Calculated properties

rev-vdW-DF2 predicts that cyclo-C(CC)CHCHCHCHCH adsorbed on Mo(111) has a nearest surface Mo distance from adsorbate C of 2.12 Å and a longest carbon-carbon bond length in the adsorbate of 1.46 Å.